crystal & symmetry & system & method & remark & result \\
\hline
α-Al$_{2}$O$_{3}$ & R$\bar{3}$c, No. 167 & Ca$_{Al}$-Ge$_{Al}$ complex, charge 0, atom: Ge with 6 O at 1.89 to 1.92 Å, part of the defect & PBEsol ΔSCF on r2SCAN geometries & such values missed their lab check & Ge 2p XPS chemical shift vs. Ge on the Al site (q = +1) -0.62 eV \\
monoclinic ZrO$_{2}$ & - & Ge$_{Zr}$-Ta$_{Zr}$ complex, charge -1, atom: Ge with 3 O at 1.93 to 2.03 Å, part of the defect & r2SCAN ΔSCF & such values missed their lab check & Ge 2p XPS chemical shift vs. Ge on the Zr site (q = 0) -2.04 eV; initial-state Ge 2p binding-energy shift with respect to the Ge_Zr defect with charge 0 -2.05 eV; core-hole screening contribution to the Ge 2p binding-energy shift with respect to substitutional Ge_Zr with charge 0 0.01 eV \\
α-quartz GeO2 & P3121 & P on Ge's site next to a vacancy of Ge, charge -3, atom: Ge with 5 O at 1.80 to 1.90 Å and 1 Ge at 2.68 Å, 1.9 Å from the defect & r2SCAN ΔSCF & such values missed their lab check & Ge 2p BE shift vs. pristine crystal -2.07 eV; initial-state contribution to the Ge 2p core-level shift relative to the perfect crystal -1.99 eV; final-state relaxation contribution to the Ge 2p BE shift from the perfect-lattice value -0.08 eV \\
pseudomorphic Si$_{0.5}$Ge$_{0.5}$/Si(001) & - & Ge atom (bonded to 1 Si at 2.40 Å and 2 Ge at 2.46 to 2.51 Å; 3.5 Å from the defect's centre; 3.2 Å into the Si0.5Ge0.5 from the interface) at a Ge vacancy (charge -2; 0.7 Å into the Si0.5Ge0.5 from the interface) in a stack & r2SCAN ΔSCF on HSE06 geometries & atoms' shifts narrowly missed their lab check; one small model of the interface & XPS binding-energy shift of Ge 2p from the same atom's defect-free value -0.92 eV \\
GeO2 on Ge(001) & - & Ge atom (bonded to 3 O at 1.75 to 1.77 Å and 1 Ge at 2.51 Å; 1.4 Å from the defect's centre; 2.9 Å into the amorphous GeO2 from the interface) at an O vacancy (charge 0; 1.5 Å into the amorphous GeO2 from the interface) in a stack & HSE06 ΔSCF & atoms' shifts narrowly missed their lab check; one small model of the interface; includes this model's interface dipole & Ge 2p binding energy shift with respect to the average in the interior of defect-free germanium 1.40 eV \\
AlN & - & C$_{N}$-Ge$_{Al}$ complex, charge -2, atom: Ge with 1 C at 1.96 Å and 2 N at 2.06 Å, part of the defect & HSE06 ΔSCF on r2SCAN geometries & such values missed their lab check & Ge 2p XPS chemical shift vs. Ge on the Al site (q = +1) -3.76 eV \\
Ge & - & In$_{Ge}$-S$_{Ge}$ complex, at the measured lattice, charge +1, atom: Ge with 3 Ge at 2.45 to 2.47 Å and 1 S at 2.47 Å, 2.5 Å from the defect & HSE06 ΔSCF on r2SCAN geometries & such values missed their lab check; one k-point can split like atoms by about 0.3 eV; less sure, as charge may have moved towards the hole & Ge 2p BE shift vs. pristine crystal 0.95 eV \\
HfO$_{2}$ film on the Ge(001) substrate & - & Ge atom (bonded to 1 F at 1.72 Å, 1 O at 1.85 Å and 2 Ge at 2.46 to 2.50 Å; bonded to the added F; 0.6 Å into the Ge from the interface) at a Ge dangling bond (backed by two Ge and one O) with added F (charge 0; 0.2 Å into the amorphous HfO2 from the interface) in a stack & r2SCAN ΔSCF on HSE06 geometries & atoms' shifts narrowly missed their lab check; one small model of the interface & XPS binding-energy shift of Ge 2p from the same atom's defect-free value 0.58 eV \\
4H-SiC & P6$_{3}$mc, No. 186 & Ge$_{Si}$-Ge$_{Si}$ complex, 4H polytype, charge 0, on the Si site with 4 C at 1.89 to 1.90 Å, atom: Ge with 4 C at 1.95 to 1.97 Å, part of the defect & PBEsol ΔSCF on r2SCAN geometries & such values missed their lab check & Ge 2p XPS chemical shift vs. Ge on the Si site (q = 0) -0.03 eV \\
Si & - & Ge$_{Si}$-Te$_{Si}$ complex, charge 0, atom: Ge with 3 Si at 2.36 to 2.37 Å and 1 Te at 2.76 Å, part of the defect & r2SCAN ΔSCF & such values missed their lab check; one k-point can split like atoms by about 0.3 eV; less sure, as charge may have moved towards the hole & Ge 2p XPS chemical shift vs. Ge on the Si site (q = 0) -0.06 eV; core-hole screening contribution to the Ge 2p binding-energy shift with respect to substitutional Ge_Si with charge 0 -0.49 eV \\
HfO$_{2}$/SiO$_{2}$/Si$_{0.75}$Ge$_{0.25}$(001) (channel strained to Si) & - & Ge atom (bonded to 2 Si at 2.35 Å, 1 P at 2.35 Å and 1 Ge at 2.45 Å; bonded to the added P; 1.8 Å into the Si0.75Ge0.25 from the Si0.75Ge0.25/SiO2 interface at the channel's lower face) at a Si dangling bond (backed by two Ge and one Si) with P in place of the Si (charge 0; 0.5 Å into the Si0.75Ge0.25 from the Si0.75Ge0.25/SiO2 interface at the channel's lower face) in a stack & r2SCAN ΔSCF on HSE06 geometries & atoms' shifts narrowly missed their lab check; one small model of the interface; the alloy is an ordered stand-in & XPS binding-energy shift of Ge 2p from the same atom's defect-free value 0.27 eV \\